Compound, Symmetry, Functional, Calculated minimum direct band gap [eV], Theoretical density [g/cm3]
PtSiS, P213, DFT-HSE06, 2.24, 8.80